DFT results

La3Zn4Si2 (P-62m) / HSE06 / bulk modulus 66 GPa
CsUTiTe₅ (cesium uranium titanium telluride) (Pmma), (001) biaxial strain, ε = +2.4% / AM05 / density of states within about 0.4 eV of the Fermi level 1.008 states/eV per atom / spin polarisation near the Fermi level 63.20 % / largest spin moment on one atom 1.810 μB
VCo₂GeSi₂ (P4/mmm) / LDA / computed band gap 0.00 eV
intermetallic BaLa₂Hg₄ (Immm) / r2SCAN / volume 30.9 Å³/atom
Rb₂MnBr₄ (rubidium manganese bromide) (Fmmm), uniaxially strained by +2% along [001], zero transverse strain / r2SCAN (remark: doubtful) / mean electron effective mass 4.49 m_e
LaCoPdSb₂ (lanthanum cobalt palladium antimonide) (P4/nmm) / HSE06 (remark: doubtful: it includes the strain energy of another functional's geometry) / formation energy -0.84 eV/atom
intermetallic BaAgBi (P6₃/mmc) / PBEsol / bulk modulus 40 GPa
intermetallic VRh₆In (P4/mmm) / r2SCAN / density of states within about 0.2 eV of the Fermi level 0.910 states/eV per atom / shear modulus (Hill average) 112.0 GPa / Young's modulus (Hill average) 290.5 GPa / elastic constant C11 349.1 GPa / elastic constant C12 192.2 GPa / elastic constant C13 183.3 GPa
yttrium pyrosilicate (Y₂Si₂O₇) (Fd-3m), uniaxial strain ε = +0.5% along [110] / HSE06 / computed band gap 6.66 eV
Li2MoF6 (P312), -1% biaxial strain in the (0001) plane / r2SCAN / largest spin moment on one atom 1.705 μB / energy relative to the unstrained cell -14.79 meV/atom / mean in-plane stress, positive in tension -0.655 GPa
ScBi₂S₄ (scandium bismuth sulfide) (R-3m) / r²SCAN+rVV10 / density of states within about 0.2 eV of the Fermi level 0.393 states/eV per atom
WCu5 (Amm2) / PET-OMat-S (machine-learned potential) / volume 12.7 Å³/atom